Relaxed structures from a DFT study of interstitial C near the interface of Al2O3 on 4H-SiC(0001)

They can include metastable forms and reference structures, such as a clean host or a free molecule. Learned potentials proposed many of the starting structures, and made any amorphous part.

A periodic cell (Al50C76H4O81Si75, charge -4), relaxed in r2SCAN:
286
Lattice="11.0974 0 0 -0.4268 11.0892 0 0.2194 0.2714 24.2736" pbc="T T T"
C 8.159 0.724 0.145
C 4.225 4.388 0.111
C 7.295 3.659 0.238
C 6.469 6.601 0.175
C 0.434 8.165 0.195
C 0.009 0.066 0.327
C 5.151 1.441 0.286
C 10.334 3.048 0.268
C 3.453 7.487 0.308
C 8.645 8.851 0.315
C 5.58 9.552 0.253
C 2.607 10.313 0.268
C 2.209 2.258 0.383
C 1.292 5.196 0.449
C 9.452 5.93 0.451
Si 4.724 6.133 0.721
Si 6.468 0.194 0.793
Si 8.602 2.455 0.793
Si 5.56 3.205 0.783
Si 6.869 8.337 0.813
Si 0.904 9.873 0.839
Si 3.457 0.914 0.884
Si 0.449 1.797 0.907
Si 7.709 5.389 0.867
Si 1.716 6.984 0.861
Si 8.979 10.625 0.899
Si 2.635 3.987 1.007
Si 9.906 7.655 0.987
Si 3.898 9.173 0.965
Si 10.696 4.697 1.083
C 6.45 0.257 2.744
C 8.592 2.476 2.748
C 5.578 3.223 2.734
C 4.728 6.176 2.708
C 3.46 1.004 2.797
C 0.482 1.768 2.814
C 7.717 5.427 2.787
C 1.75 6.94 2.791
C 6.891 8.381 2.753
C 3.894 9.155 2.85
C 0.882 9.889 2.781
C 8.993 10.621 2.805
C 2.611 3.978 2.865
C 10.708 4.708 2.92
C 9.878 7.665 2.86
Si 1.753 0.516 3.409
Si 9.857 1.261 3.409
Si 6.874 1.988 3.356
Si 3.899 2.728 3.416
Si 8.982 4.196 3.435
Si 6.001 4.949 3.374
Si 3.043 5.72 3.411
Si 8.152 7.159 3.412
Si 5.174 7.898 3.381
Si 2.176 8.668 3.419
Si 10.287 9.404 3.426
Si 7.29 10.117 3.394
Si 4.326 10.875 3.42
Si 0.904 3.474 3.473
Si 0.059 6.448 3.469
C 1.755 0.53 5.317
C 9.861 1.276 5.318
C 6.872 2.006 5.288
C 3.895 2.747 5.323
C 8.998 4.221 5.335
C 6.013 4.967 5.297
C 3.041 5.718 5.323
C 8.154 7.181 5.32
C 5.173 7.912 5.306
C 2.178 8.665 5.327
C 10.289 9.413 5.326
C 7.294 10.134 5.308
C 4.318 10.886 5.324
C 0.908 3.488 5.356
C 0.056 6.451 5.355
Si 6.449 0.283 5.929
Si 3.463 1.025 5.937
Si 0.477 1.759 5.942
Si 8.57 2.5 5.937
Si 5.604 3.246 5.928
Si 2.621 3.989 5.947
Si 7.72 5.461 5.936
Si 4.747 6.2 5.944
Si 9.861 7.688 5.941
Si 6.871 8.414 5.94
Si 3.894 9.155 5.933
Si 0.902 9.897 5.941
Si 9.002 10.639 5.931
Si 10.716 4.723 5.952
Si 1.763 6.944 5.958
C 6.444 0.291 7.822
C 3.463 1.04 7.826
C 0.481 1.77 7.829
C 8.57 2.513 7.833
C 5.61 3.264 7.827
C 2.621 3.997 7.842
C 10.72 4.734 7.838
C 7.733 5.479 7.827
C 4.749 6.21 7.846
C 1.765 6.945 7.848
C 9.864 7.701 7.824
C 6.871 8.43 7.838
C 3.892 9.167 7.836
C 0.908 9.901 7.83
C 9.006 10.652 7.821
Si 5.176 1.54 8.449
Si 10.287 3.002 8.442
Si 10.722 11.131 8.447
Si 8.14 0.782 8.458
Si 2.19 2.275 8.462
Si 7.309 3.773 8.482
Si 4.33 4.485 8.484
Si 1.335 5.221 8.479
Si 9.44 5.984 8.461
Si 6.459 6.703 8.485
Si 3.47 7.447 8.484
Si 0.477 8.175 8.466
Si 8.58 8.931 8.464
Si 5.593 9.661 8.49
Si 2.613 10.407 8.466
C 5.172 1.562 10.315
C 10.283 3.005 10.317
C 9.463 6.014 10.331
C 8.581 8.952 10.343
C 10.728 11.131 10.329
C 8.123 0.788 10.351
C 2.192 2.293 10.367
C 7.325 3.804 10.398
C 4.332 4.486 10.392
C 1.334 5.217 10.384
C 6.468 6.712 10.373
C 3.463 7.455 10.383
C 0.489 8.176 10.354
C 5.583 9.669 10.405
C 2.611 10.43 10.361
Si 0.472 1.777 10.913
Si 8.576 2.514 10.894
Si 9.006 10.673 10.948
Si 6.399 0.318 11.01
Si 3.48 1.075 10.961
Si 5.627 3.26 11.016
Si 2.62 4.009 11.001
Si 10.696 4.744 10.961
Si 4.764 6.226 10.987
Si 1.755 6.936 10.995
Si 9.871 7.738 10.99
Si 6.88 8.439 11.024
Si 3.871 9.185 11.021
Si 0.911 9.898 10.958
Si 7.796 5.555 11.063
H 0.465 1.756 12.392
O 8.53 2.437 12.542
O 10.588 4.7 12.546
H 4.737 6.211 12.478
O 6.19 0.434 12.631
O 3.557 1.172 12.612
O 1.826 6.914 12.648
O 9.795 7.928 12.634
O 6.939 8.328 12.616
O 0.893 9.728 12.597
O 9.126 10.787 12.577
O 5.682 3.164 12.658
O 2.695 4.028 12.677
O 8.036 5.755 12.683
O 3.713 9.29 12.659
Al 8.144 7.509 13.608
Al 7.02 2.43 13.661
Al 9.372 4.267 13.738
Al 2.123 8.601 13.68
Al 10.252 9.511 13.737
Al 4.292 11.086 13.656
Al 9.612 1.144 13.784
Al 3.553 2.737 13.832
Al 2.537 5.498 13.986
O 10.299 2.749 14.256
O 10.556 11.239 14.431
O 7.753 3.848 14.52
O 7.978 1.109 14.564
O 8.788 8.938 14.62
O 2.795 10.325 14.625
O 4.772 1.729 14.713
O 2.045 1.913 14.691
O 2.922 7.174 14.704
O 3.758 4.334 14.845
O 0.597 8.946 14.824
O 1.16 4.742 14.937
Al 1.17 11.176 14.906
Al 0.701 2.993 15.115
O 9.663 5.424 15.104
O 5.312 10.432 15.092
O 7.529 6.929 15.228
Al 7.69 5.224 15.69
Al 7.146 0.217 15.808
Al 0.06 5.731 15.954
Al 3.963 9.724 16.056
Al 8.202 8.481 16.262
Al 4.748 1.587 16.487
O 6.135 4.384 16.474
Al 4.362 4.493 16.538
Al 2.94 7.311 16.479
O 1.067 7.013 16.614
O 0.163 2.582 16.746
O 4.606 8.137 16.666
Al 0.526 8.764 16.691
O 0.859 10.938 16.672
O 6.456 1.574 16.782
O 2.404 9.031 16.874
O 7.521 10.171 16.856
O 9.841 8.587 17.042
O 3.699 11.169 17.084
O 3.176 5.674 17.221
O 8.415 4.881 17.338
O 4.084 2.934 17.425
Al 7.135 3.152 17.465
O 0.062 4.982 17.564
Al 0.585 1.166 17.684
O 8.711 2.391 17.687
Al 9.939 3.674 17.709
O 7.354 7.812 17.744
Al 2.192 10.667 17.92
Al 5.415 7.884 18.247
Al 1.682 5.42 18.285
O 2.18 1.278 18.546
O 10.503 0.359 18.617
Al 7.981 6.277 18.571
O 0.616 8.936 18.637
Al 7.277 10.116 18.641
Al 9.962 8.659 18.856
O 2.058 3.826 19.019
C 5.921 6.243 19.036
O 5.62 9.597 18.96
Al 3.399 2.552 19.097
O 6.544 3.216 19.177
Al 9.335 1.44 19.304
O 10.343 2.996 19.321
O 9.555 6.99 19.291
O 7.664 0.675 19.373
O 3.74 7.813 19.459
O 2.706 10.048 19.452
O 1.516 6.552 19.629
O 8.504 9.377 19.643
O 4.875 1.121 19.701
O 4.847 5.162 19.662
Al 2.014 8.362 19.703
O 8.327 5.044 19.925
Al 4.331 10.423 19.884
Al 6.588 4.777 20.039
Al 6.475 1.743 20.087
Al 0.757 3.262 20.067
Al 4.505 6.692 20.565
Al 9.389 6.113 20.907
O 0.969 1.837 21.016
O 3.544 2.898 21.012
O 9.583 0.939 21.141
O 0.633 4.511 21.22
O 10.44 9.582 21.22
Al 1.447 6.177 21.419
Al 11.276 0.257 21.524
Al 8.588 9.125 21.455
O 3.255 5.786 21.637
O 8.224 7.312 21.63
O 1.743 8.368 21.57
O 4.321 10.169 21.639
O 7.23 2.171 21.734
O 5.585 7.665 21.73
Al 2.517 1.634 21.801
O 10.839 6.815 21.788
O 6.513 4.954 21.866
O 1.735 11.029 21.909
O 7.165 10.167 21.978
O 9.268 4.59 22.19
Al 8.302 0.743 22.367
Al 3.555 4.226 22.447
Al 7.702 3.8 22.542
Al 6.812 6.662 22.452
Al 0.033 8.45 22.469
Al 2.765 9.708 22.547
Al 5.552 9.304 22.569
Al 10.899 4.239 22.776
O 11.029 0.527 23.225
O 2.606 2.735 23.198
O 3.736 8.296 23.23
O 9.301 9.018 23.196
O 1.296 5.252 23.288
H 5.342 1.681 23.46
H 9.734 6.259 23.638

A periodic cell (Al50C76H4O81Si75, charge -2), relaxed in r2SCAN:
286
Lattice="11.0974 0 0 -0.4268 11.0892 0 0.2194 0.2714 24.2736" pbc="T T T"
C 8.173 0.818 0.14
C 6.442 6.698 0.123
C 10.325 3.11 0.204
C 7.314 3.762 0.19
C 4.281 4.461 0.165
C 0.413 8.247 0.161
C 0.023 0.113 0.295
C 5.166 1.543 0.338
C 8.633 8.94 0.277
C 5.568 9.686 0.25
C 2.219 2.369 0.355
C 1.273 5.277 0.363
C 9.442 6.01 0.399
C 3.414 7.556 0.379
C 2.556 10.532 0.381
Si 4.732 6.22 0.724
Si 6.481 0.297 0.826
Si 8.602 2.542 0.775
Si 5.606 3.3 0.83
Si 7.696 5.49 0.833
Si 6.851 8.43 0.773
Si 0.456 1.864 0.852
Si 1.671 7.055 0.853
Si 3.894 9.255 0.929
Si 0.844 9.93 0.893
Si 8.976 10.706 0.879
Si 3.479 1.118 1.014
Si 2.631 4.09 0.966
Si 10.687 4.769 1.027
Si 9.889 7.731 0.963
C 8.59 2.549 2.722
C 5.593 3.298 2.749
C 4.72 6.253 2.694
C 6.88 8.456 2.715
C 6.457 0.334 2.751
C 0.48 1.827 2.765
C 2.602 4.055 2.828
C 7.709 5.503 2.751
C 1.729 7 2.771
C 9.865 7.729 2.83
C 3.875 9.253 2.82
C 0.883 9.948 2.79
C 8.998 10.686 2.778
C 3.461 1.099 2.855
C 10.701 4.768 2.867
Si 1.74 0.584 3.416
Si 9.855 1.327 3.386
Si 6.882 2.058 3.366
Si 3.899 2.826 3.433
Si 0.896 3.537 3.44
Si 8.976 4.265 3.406
Si 6.002 5.028 3.369
Si 3.031 5.788 3.394
Si 0.043 6.504 3.448
Si 8.138 7.227 3.387
Si 5.162 7.977 3.356
Si 2.173 8.723 3.413
Si 10.276 9.46 3.421
Si 7.292 10.181 3.381
Si 4.332 10.946 3.432
C 1.744 0.575 5.309
C 9.857 1.322 5.294
C 6.87 2.055 5.281
C 3.888 2.806 5.321
C 0.898 3.53 5.325
C 8.991 4.268 5.305
C 6.008 5.019 5.281
C 3.03 5.764 5.3
C 0.043 6.491 5.33
C 8.144 7.227 5.292
C 5.161 7.966 5.276
C 2.171 8.707 5.312
C 10.281 9.454 5.311
C 7.292 10.179 5.287
C 4.314 10.935 5.32
Si 6.448 0.327 5.919
Si 3.455 1.072 5.928
Si 0.467 1.803 5.932
Si 8.567 2.545 5.922
Si 5.6 3.294 5.919
Si 2.606 4.036 5.934
Si 10.706 4.761 5.934
Si 7.714 5.505 5.917
Si 4.737 6.249 5.919
Si 1.75 6.983 5.94
Si 9.85 7.725 5.924
Si 6.863 8.457 5.915
Si 3.886 9.199 5.922
Si 0.893 9.936 5.931
Si 8.996 10.682 5.917
C 6.439 0.315 7.806
C 3.454 1.062 7.813
C 0.471 1.793 7.817
C 8.562 2.537 7.816
C 5.6 3.287 7.81
C 2.605 4.021 7.825
C 10.708 4.751 7.82
C 7.723 5.502 7.804
C 4.737 6.238 7.814
C 1.75 6.964 7.827
C 9.853 7.72 7.803
C 6.862 8.452 7.807
C 3.882 9.191 7.82
C 0.899 9.922 7.815
C 8.997 10.677 7.806
Si 8.133 0.805 8.444
Si 5.167 1.556 8.43
Si 2.182 2.293 8.449
Si 10.275 3.017 8.434
Si 4.317 4.511 8.448
Si 9.428 5.998 8.442
Si 0.464 8.192 8.446
Si 8.567 8.947 8.438
Si 10.715 11.148 8.436
Si 7.299 3.792 8.46
Si 1.318 5.239 8.464
Si 6.447 6.725 8.454
Si 3.456 7.465 8.457
Si 5.589 9.678 8.462
Si 2.601 10.426 8.452
C 8.112 0.79 10.341
C 5.165 1.556 10.301
C 10.262 2.994 10.31
C 4.317 4.496 10.348
C 9.444 6.003 10.313
C 6.453 6.714 10.338
C 0.472 8.171 10.333
C 8.565 8.945 10.314
C 10.721 11.126 10.32
C 2.189 2.288 10.357
C 7.304 3.802 10.378
C 1.315 5.213 10.374
C 3.447 7.453 10.353
C 5.581 9.665 10.368
C 2.601 10.425 10.353
Si 0.465 1.771 10.905
Si 8.548 2.513 10.899
Si 5.604 3.267 10.946
Si 8.992 10.66 10.913
Si 6.395 0.302 10.989
Si 3.474 1.061 10.956
Si 2.613 4.008 10.962
Si 10.673 4.729 10.952
Si 7.769 5.549 11.034
Si 4.753 6.231 10.954
Si 1.741 6.934 10.973
Si 9.851 7.723 10.95
Si 6.868 8.43 11.004
Si 3.874 9.174 10.965
Si 0.899 9.884 10.956
H 0.491 1.731 12.379
H 4.728 6.205 12.444
O 10.541 4.63 12.531
O 9.078 10.72 12.545
O 6.177 0.362 12.624
O 3.604 1.127 12.626
O 8.44 2.454 12.555
O 5.578 3.152 12.617
O 2.762 3.993 12.641
O 1.82 6.892 12.625
O 9.753 7.872 12.597
O 6.914 8.292 12.601
O 3.777 9.256 12.612
O 0.886 9.674 12.591
O 7.961 5.714 12.657
Al 4.242 10.817 13.541
Al 3.961 2.805 13.591
Al 8.107 7.399 13.562
Al 6.891 2.293 13.726
Al 9.343 4.026 13.675
Al 2.031 8.455 13.7
Al 10.193 9.387 13.688
Al 9.588 0.984 13.786
Al 2.566 5.343 13.985
O 10.327 2.563 14.168
O 10.511 11.072 14.417
O 7.959 0.985 14.568
O 5.085 1.792 14.624
O 7.71 3.716 14.57
O 8.723 8.845 14.597
O 2.732 10.094 14.607
O 2.885 7.003 14.731
O 2.057 1.648 14.846
O 3.929 4.281 14.751
O 0.48 8.712 14.75
Al 1.13 11.008 14.909
O 1.244 4.491 14.955
O 9.736 5.158 15.05
Al 0.715 2.74 15.087
O 7.619 6.774 15.237
O 5.175 10.359 15.164
Al 7.905 5.075 15.731
Al 6.701 11.126 15.75
Al 0.106 5.44 15.972
Al 8.156 8.351 16.222
Al 3.892 9.53 16.191
Al 4.738 1.292 16.285
Al 4.442 4.302 16.448
Al 2.828 7.082 16.506
O 0.936 6.841 16.582
Al 0.354 8.566 16.574
O 0.601 10.599 16.63
O 11.021 2.283 16.668
O 6.24 4.287 16.733
O 2.281 8.804 16.819
O 7.549 10.037 16.797
O 6.423 1.325 16.862
O 4.484 7.877 16.9
O 3.392 11.072 17.009
O 9.708 8.434 17.132
O 4.047 2.68 17.166
O 3.202 5.408 17.196
O 8.849 4.992 17.32
Al 0.272 0.835 17.616
O 0.333 4.63 17.599
Al 6.887 2.87 17.694
O 7.234 7.43 17.716
Al 10.059 3.486 17.76
Al 1.934 10.277 17.919
O 8.574 2.533 18.063
O 5.471 9.809 18.303
Al 1.892 5.02 18.372
Al 8.522 6.389 18.361
Al 5.589 7.809 18.357
O 1.867 0.897 18.483
Al 7.117 10.371 18.539
Al 3.298 1.954 18.622
O 9.656 11.143 18.558
O 0.52 9.047 18.674
Al 9.8 9.028 18.988
O 2.367 3.426 19.172
O 10.666 2.572 19.259
O 6.174 3.325 19.325
O 2.826 9.548 19.304
Al 9.199 1.396 19.445
O 5.152 6.138 19.374
O 9.752 7.163 19.35
O 7.401 0.804 19.538
O 4.6 1.025 19.5
O 1.738 6.364 19.52
O 8.031 9.267 19.55
Al 4.406 10.197 19.694
O 8.022 5.463 19.775
Al 6.364 4.99 19.943
Al 1.621 8.276 19.862
O 5.221 8.428 20.115
Al 1.024 2.817 20.192
Al 5.986 1.906 20.418
Al 9.439 6.257 20.881
Al 4.235 6.827 20.876
O 10.012 9.54 20.935
O 1.586 1.366 21.097
O 9.718 1.036 21.176
O 0.724 4.24 21.166
O 2.676 7.733 21.239
Al 1.617 5.935 21.407
Al 8.273 9.125 21.383
O 3.414 5.323 21.528
O 1.148 9.621 21.534
O 4.264 10.399 21.488
Al -0.202 11.138 21.476
O 4.527 2.506 21.605
O 0.005 6.967 21.579
C 5.603 7.996 21.551
O 8.341 7.315 21.735
O 7.309 2.3 21.764
O 6.417 5.002 21.781
O 9.301 4.688 21.981
O 7.15 10.434 21.975
Al 3.098 1.432 22.114
Al 2.813 9.428 22.156
Al 8.358 0.908 22.376
Al 6.771 6.787 22.37
Al 10.937 8.592 22.448
Al 7.696 3.928 22.481
Al 4.049 4.044 22.577
Al 5.582 9.654 22.559
Al 10.897 4.234 22.703
O 9.247 9.154 23.131
O 11.252 0.379 23.153
O 2.681 2.831 23.162
O 1.204 5.357 23.203
O 2.667 11.055 23.17
O 3.672 8.573 23.398
H 5.369 1.787 23.517
H 9.709 6.328 23.584

A periodic cell (Al50C76H4O81Si75, charge -2), relaxed in r2SCAN:
286
Lattice="11.0974 0 0 -0.4268 11.0892 0 0.2194 0.2714 24.2736" pbc="T T T"
C 8.169 0.783 0.115
C 10.322 3.096 0.217
C 7.31 3.741 0.202
C 4.274 4.447 0.181
C 6.446 6.662 0.218
C 0.421 8.227 0.151
C 5.57 9.659 0.213
C 0.023 0.103 0.279
C 5.162 1.524 0.336
C 3.443 7.557 0.348
C 8.647 8.925 0.317
C 2.208 2.346 0.372
C 1.274 5.267 0.371
C 9.442 5.99 0.42
C 2.559 10.499 0.373
Si 6.481 0.27 0.805
Si 8.6 2.513 0.768
Si 5.603 3.28 0.838
Si 4.73 6.2 0.774
Si 1.686 7.048 0.839
Si 6.863 8.414 0.787
Si 0.446 1.845 0.866
Si 7.705 5.46 0.872
Si 3.92 9.244 0.948
Si 0.837 9.909 0.882
Si 8.977 10.684 0.881
Si 3.478 1.093 1.013
Si 2.623 4.071 0.978
Si 10.689 4.754 1.042
Si 9.899 7.714 0.971
C 6.459 0.312 2.743
C 8.591 2.526 2.723
C 4.72 6.233 2.723
C 6.884 8.442 2.729
C 0.48 1.812 2.776
C 5.593 3.279 2.756
C 2.603 4.038 2.839
C 7.718 5.477 2.779
C 1.741 6.986 2.767
C 9.874 7.71 2.842
C 3.881 9.231 2.823
C 0.885 9.933 2.786
C 9.007 10.678 2.784
C 3.462 1.077 2.855
C 10.706 4.751 2.88
Si 1.74 0.566 3.417
Si 9.857 1.311 3.394
Si 6.885 2.037 3.365
Si 3.9 2.807 3.436
Si 0.899 3.519 3.45
Si 8.983 4.242 3.418
Si 6.007 5.006 3.384
Si 3.031 5.771 3.408
Si 8.146 7.21 3.395
Si 5.171 7.959 3.37
Si 2.172 8.707 3.412
Si 10.279 9.445 3.422
Si 7.299 10.167 3.382
Si 4.338 10.93 3.432
Si 0.051 6.488 3.451
C 1.748 0.559 5.312
C 9.86 1.308 5.302
C 6.874 2.037 5.282
C 3.891 2.788 5.324
C 0.903 3.513 5.333
C 8.997 4.249 5.316
C 6.011 5.001 5.291
C 3.031 5.747 5.31
C 0.05 6.475 5.335
C 8.149 7.212 5.299
C 5.165 7.95 5.285
C 2.175 8.692 5.312
C 10.285 9.44 5.315
C 7.297 10.165 5.29
C 4.318 10.918 5.32
Si 6.452 0.311 5.92
Si 3.458 1.056 5.929
Si 0.47 1.787 5.936
Si 8.571 2.528 5.927
Si 5.604 3.276 5.921
Si 2.61 4.019 5.939
Si 10.711 4.745 5.939
Si 7.72 5.489 5.921
Si 4.74 6.232 5.925
Si 1.754 6.968 5.945
Si 9.856 7.71 5.926
Si 6.869 8.442 5.918
Si 3.888 9.183 5.924
Si 0.896 9.921 5.933
Si 9.001 10.668 5.92
C 6.441 0.3 7.807
C 3.457 1.048 7.814
C 0.475 1.779 7.822
C 8.565 2.522 7.821
C 5.604 3.271 7.812
C 2.609 4.006 7.829
C 10.712 4.737 7.825
C 7.728 5.487 7.808
C 4.741 6.223 7.818
C 1.753 6.951 7.831
C 9.858 7.707 7.807
C 6.866 8.437 7.809
C 3.884 9.176 7.821
C 0.902 9.907 7.819
C 9.001 10.663 7.809
Si 8.135 0.791 8.445
Si 5.171 1.542 8.43
Si 10.278 3.004 8.437
Si 4.321 4.496 8.449
Si 9.433 5.986 8.444
Si 8.572 8.934 8.44
Si 10.717 11.135 8.437
Si 2.186 2.278 8.451
Si 7.303 3.779 8.461
Si 1.323 5.225 8.466
Si 6.452 6.71 8.455
Si 3.459 7.449 8.456
Si 0.469 8.178 8.452
Si 5.592 9.663 8.459
Si 2.605 10.413 8.451
C 8.112 0.779 10.343
C 5.169 1.545 10.301
C 10.266 2.984 10.315
C 4.321 4.483 10.348
C 9.449 5.994 10.314
C 6.458 6.7 10.339
C 0.478 8.158 10.344
C 8.567 8.935 10.317
C 10.722 11.115 10.32
C 2.192 2.275 10.362
C 7.308 3.792 10.378
C 1.322 5.2 10.375
C 3.45 7.435 10.352
C 5.581 9.649 10.362
C 2.605 10.415 10.352
Si 0.467 1.759 10.905
Si 8.55 2.504 10.899
Si 5.608 3.255 10.944
Si 10.68 4.721 10.95
Si 8.993 10.651 10.912
Si 6.395 0.285 10.985
Si 3.481 1.051 10.957
Si 2.619 3.996 10.964
Si 7.776 5.537 11.033
Si 4.758 6.216 10.953
Si 1.747 6.916 10.978
Si 9.852 7.715 10.955
Si 6.868 8.418 10.999
Si 3.873 9.155 10.955
Si 0.903 9.877 10.954
H 0.491 1.718 12.38
H 4.73 6.192 12.444
O 10.559 4.644 12.531
O 9.074 10.725 12.545
O 6.163 0.321 12.612
O 3.616 1.116 12.63
O 8.443 2.457 12.556
O 5.581 3.15 12.615
O 2.769 3.99 12.64
O 1.841 6.867 12.637
O 9.747 7.875 12.602
O 6.905 8.28 12.595
O 3.759 9.224 12.603
O 0.894 9.682 12.59
O 7.981 5.701 12.657
Al 4.232 10.785 13.499
Al 3.956 2.812 13.604
Al 8.104 7.406 13.56
Al 6.894 2.348 13.742
Al 9.346 4.07 13.671
Al 2.031 8.459 13.693
Al 10.177 9.399 13.691
Al 9.589 1.02 13.761
Al 2.586 5.387 13.964
O 10.331 2.595 14.161
O 10.516 11.098 14.398
O 7.959 1.019 14.554
O 7.722 3.749 14.571
O 8.695 8.874 14.592
O 2.723 10.115 14.585
O 5.116 1.849 14.651
O 3.939 4.316 14.741
O 2.924 7.045 14.74
O 0.468 8.69 14.724
O 2.081 1.696 14.806
O 1.26 4.535 14.929
Al 1.143 11.053 14.851
Al 0.732 2.792 15.055
O 9.745 5.188 15.053
O 5.155 10.358 15.099
O 7.616 6.78 15.218
Al 7.91 5.096 15.743
Al 6.665 11.134 15.672
Al 0.125 5.475 15.952
Al 3.892 9.515 16.136
Al 8.131 8.359 16.22
Al 4.733 1.309 16.29
Al 4.451 4.325 16.436
Al 2.887 7.108 16.526
Al 0.372 8.569 16.537
O 11.072 2.344 16.648
O 0.973 6.855 16.585
O 0.656 10.633 16.573
O 6.242 4.28 16.732
O 2.295 8.818 16.785
O 7.381 10.016 16.768
O 6.412 1.288 16.888
O 4.536 7.953 16.966
O 3.481 11.031 17.035
O 4.033 2.704 17.15
O 9.724 8.484 17.075
O 3.217 5.429 17.202
O 8.846 5.014 17.329
Al 0.348 0.882 17.541
O 0.322 4.67 17.572
Al 6.884 2.872 17.718
Al 10.055 3.524 17.744
O 7.263 7.424 17.674
Al 1.95 10.28 17.878
O 8.583 2.534 17.989
O 1.923 0.928 18.422
Al 1.862 5.074 18.353
Al 8.515 6.4 18.377
Al 5.716 7.831 18.499
Al 6.991 10.499 18.479
O 9.785 11.248 18.527
Al 3.261 2.061 18.617
O 0.529 9.067 18.619
O 5.439 9.706 18.689
Al 9.829 9.11 18.894
O 2.321 3.483 19.172
O 10.615 2.676 19.282
O 6.144 3.405 19.334
O 8.15 9.519 19.278
O 2.791 9.555 19.308
Al 9.225 1.418 19.404
O 5.045 6.237 19.388
O 9.664 7.251 19.386
O 7.358 0.918 19.491
O 4.565 1.143 19.49
O 1.665 6.383 19.522
Al 4.225 10.443 19.69
O 7.997 5.478 19.786
Al 1.556 8.3 19.874
Al 6.317 5.083 19.971
Al 0.985 2.846 20.203
O 6.522 8.065 20.263
Al 5.982 1.995 20.445
Al 9.36 6.281 20.92
Al 4.151 6.798 20.946
O 9.905 9.491 20.928
Al 8.016 8.988 20.998
O 9.678 1.016 21.147
O 1.559 1.366 21.053
O 0.699 4.246 21.197
O 2.589 7.708 21.241
Al 1.544 5.937 21.415
O 4.198 10.339 21.449
C 5.616 7.903 21.459
O 1.08 9.593 21.502
Al 10.807 11.1 21.467
O 4.489 2.5 21.622
O 3.362 5.304 21.56
O 11.023 6.936 21.593
O 7.277 2.269 21.784
O 6.39 4.982 21.802
O 8.289 7.315 21.852
O 7.095 10.35 21.857
O 9.265 4.675 21.992
Al 3.025 1.423 22.123
Al 2.748 9.377 22.18
Al 8.316 0.809 22.335
Al 10.799 8.578 22.417
Al 7.677 3.902 22.49
Al 6.727 6.755 22.521
Al 5.545 9.564 22.492
Al 4.019 4.027 22.6
Al 10.861 4.237 22.722
O 0.229 0.461 23.133
O 2.648 2.818 23.177
O 1.175 5.359 23.219
O 9.263 9.221 23.197
O 2.658 11.011 23.157
O 3.757 8.4 23.269
H 5.357 1.775 23.516
H 9.694 6.305 23.605
